B2GP-PLYP-D3(BJ)//ωB97X-D3(BJ) predicts that C$_{2}$H$_{3}$⁻ formation by dissociative electron capture in gaseous GeH(vinyl) with loss of neutral GeH (remark: not checked against measurements) has a thermochemical reaction threshold ΔE(0 K) of 2.59 eV. rev-vdW-DF2 gives the reaction RhCp(CO)2* → Rh(cyclo[CCHCHCHCH])(CO)2* + H* on Rh(211) (remark: this method missed its lab check; the barrier may be too low, as DFT didn't follow the whole path; it probably has a faster way to split) an energy of the activated complex relative to the reactant in the gas phase of -4.29 eV. HSE06 on r2SCAN geometries predicts that an O atom (bonded to 1 In and 3 Zn; 3.84 Å from the defect) at an O vacancy (charge +2; the missing O was bonded to 1 In, 1 Ga and 1 Zn; nearest metals In at 1.9 Å, Zn at 2.0 Å, Ga at 2.5 Å, Ga at 3.1 Å and Ga at 3.3 Å) in amorphous InGaZnO4 (cooled at 270 K/ps) (remark: such values missed their lab check; a learned potential made the glass) has an electric quadrupole coupling constant C_Q of the O-17 nucleus of 2.25 MHz. r2SCAN with semicore states predicts that an In atom (bonded to 4 O at 2.01 to 2.09 Å) in amorphous In-Zn mixed oxide with a molar In-to-Zn ratio of 2:1 (defect-free, quenched sample 2) (remark: such values missed their lab check, which had only other elements; a learned potential made the glass) has a ¹¹⁵In NQCC (C_Q) of -230 MHz. LC-ωPBE-D3(BJ)/SMD//B3LYP-D4 gives the aqueous cleavage of the Si-O bond of Si(OH)-O at a bridgehead of the cage Si(OSiH2O)3SiH (a cluster model of SiO2) by HF with H3O⁺ (3 further explicit waters, etchant at 1 mol/L, its parts already together, an alternative to the lowest path found, associative path) (remark: this method missed its lab check) a Gibbs free energy barrier at 25 °C (largest rise from the reactants or any preceding minimum) of 80.8 kJ mol⁻¹. DFT-r2SCAN predicts that a Ga atom (bonded to 4 O; 2.88 Å from the defect) at an O vacancy holding one H (charge +1; as H on metal; the missing O was bonded to 1 In, 1 Ga and 2 Zn; nearest metals Zn at 1.9 Å, In at 2.0 Å, Ga at 2.9 Å, Zn at 3.5 Å and Zn at 3.6 Å) in amorphous In-Ga-Zn oxide (In:Ga:Zn = 5:1:6) (remark: such values missed their lab check; a learned potential made the glass; includes a lasting rearrangement of the glass) has a ⁷¹Ga quadrupolar coupling constant C_Q of 22.5 MHz and a η (EFG) of 0.55. LAK on r2SCAN geometries gives a Zn atom (neighbours O at 1.90, 1.93 and 1.96 Å; nearest metal Zn at 2.83 Å; 2.27 Å from the defect) at an O vacancy (charge +2; the missing O was bonded to 1 In and 3 Zn; nearest metals Zn at 2.1 Å, In at 2.2 Å, Zn at 2.3 Å, Zn at 2.4 Å and In at 3.4 Å) in amorphous In-Zn mixed oxide with a molar In-to-Zn ratio of 1:3 (remark: such values missed their lab check; a learned potential made the glass; includes a lasting rearrangement of the glass) a ⁶⁷Zn C_Q of 50.0 MHz and a η (EFG) of 0.18. TASK predicts that a Ga vacancy near the interface of Al2O3 on GaN(0001) (4.2 Å into the GaN from interface 2, the N face, (000-1), of GaN against Al2O3, at a site bonded to 4 N) (remark: one site in one model; a broken-symmetry spin state; the same calculation in HSE06 missed its lab check) has a U_eff (q = 0) of 0.88 eV. DD-r2SCAN predicts that the point defect Ni$_{Ga}$ in gallium(III) arsenide (GaAs) (net spin 2 μB at charge -1 and 1 μB at charge -2) (remark: such barriers missed their lab check, and real ones can be far lower) has a classical thermal barrier for electron capture from the 1D configuration-coordinate model, starting charge state -1 of 0.03 eV and a Marcus electron-capture barrier, q = -1 of 0.03 eV. rev-vdW-DF2//r2SCAN+rVV10 gives the reaction Zr(acac)3* + F* + Hacac(g) → Zr(acac)4* + HF(g) at a top Zr atom (originally bonded to already come out onto the surface, 6.4 Å from its site, and has 6 F) on fluorinated monoclinic ZrO$_{2}$(-111) surface at a F coverage of 18.0 nm⁻² (in a rebuilt form of the surface, 1.33 nm² cell) (remark: not checked against measurements; a state may be metastable; crowded by its periodic images; includes a rearrangement of the surface; the surface has many rebuilt forms, and lower ones may exist; the surface is metastable, as it has a lower form) an energy of reaction for ligand uptake of 0.72 eV. transition-state theory on rev-vdW-DF2//r2SCAN+rVV10 gives the reaction HfCp(OMe)3 → Hf(C5H5)(OMe)2* + OMe* (HfCp(OMe)3 = (cyclopentadienyl)trimethoxohafnium) on bare W(110) (1.13 nm² cell, gas at 10 Pa) (remark: this method missed its lab check on sticking probabilities; the product can fall back, so it assumes a further step that takes 1 s) a log10 of net reaction events per site per second at 150 °C, disregarding competing reactions of 1.1, a log10 of net reaction events per site per second at 250 °C, disregarding competing reactions of 0.9, a log10 of net reaction events per site per second at 350 °C, disregarding competing reactions of 0.8 and a log10 of net reaction events per site per second at 450 °C, disregarding competing reactions of 0.8. r2SCAN+rVV10 on r2SCAN geometries gives the recoil ejection of F from the surface of fluorinated monoclinic HfO$_{2}$(-111) at a coverage of 18.3 F nm⁻² (kick along the outward normal to the F atom, which has 2 F-Hf bonds to the surface and lies 0.78 Å below the highest atom, 1.31 nm² cell at 0 K) (remark: not checked against measurements) a rigid dissociation energy for loss of neutral F (no atoms relaxed) of 7.34 eV. r2SCAN+rVV10 gives a Ge atom (bonded to 4 H) of intact adsorbed GeH4 on O(2×1)/Mo(110) with threefold-hollow adsorption at θ_O = 0.5 (coverage 0.89 per nm²) (remark: at best metastable, as a reacted form is lower) a minimum Ge–H bond length of 1.51 Å, a d$_{max}$(Ge–H) of 1.62 Å and a z − z(top heavy atom of the adsorbate-free surface) of 2.1 Å. HSE06-D3(BJ)//r2SCAN+rVV10 gives the reaction H* + H* → H2(g) (recombinative desorption) at neighbouring atoms of two dimers in one row (Si-H and Si-H) on H-passivated Si(001)-(2×1) with −3.0% biaxial in-plane strain (2.22 nm² cell) (remark: r2SCAN+rVV10 missed its lab check on barriers) an E$_{a}$ of 2.31 eV, a reverse barrier from the adsorbed products of 0.02 eV and a maximum uphill energy along the full pathway through desorption, from any state to any later one of 2.37 eV. DFT-r2SCAN predicts that the point defect Zr$_{In}$ in bixbyite indium sesquioxide in No. 206 (C2-symmetric In site, charge +1) has an on-site force constant of Zr along the softest direction of 20.8 eV/Å², a middle eigenvalue of the on-site force-constant matrix of Zr of 22.5 eV/Å² and a Zr self-force constant along the stiffest principal axis of 22.7 eV/Å². r2SCAN+rVV10 gives H2 adsorbed on a full inhibitor layer of hexamethyldisilazane (bound by SiMe3(NHSiMe3) + H* → SiC3H9* + SiC3H11N; 2.7 per nm²) on a-Al$_{2}$O$_{3}$ (7.2 OH/nm²) (1.11 nm² cell) (remark: one patch of a glass that a learned potential made; the slab has a lower form) an adsorption-induced dipole moment per cell, positive if its positive end points away from the surface of -0.02 e Å, a shift in the adsorption energy due to zero-point vibrations of 0.06 eV and an adsorption entropy ΔS$_{ads}$ at 250 °C and 1 bar, harmonic approximation of -77 J/(mol K).